Computed values

Formula; Symmetry; System; Theory; Result
Sc₄Ge₂O; I4/mmm, no. 139; -; MACE-MPA-0 (machine-learned potential); "Hill shear modulus 48.87 GPa; polycrystalline Young's modulus (Hill) 121.7 GPa; C11 170.9 GPa; C12 44.80 GPa; C13 35.51 GPa; C33 146.4 GPa"
Ni₂Sc₃Mg; P4/mmm, no. 123; (110) slab, 4.4 Å slab; HSE06; work function 3.1 eV
PtLaGe₃; I4mm, no. 107; (100) slab, 4.5 Å slab; WC; electronic density of states near the Fermi level (within about 0.2 eV) 0.482 states/eV per atom
Fr₃OI; P6₃/mmc, no. 194; -; r2SCAN0; "calculated max. energy gap near EF 3.292 eV; calculated E_LUMO − E_HOMO 3.292 eV"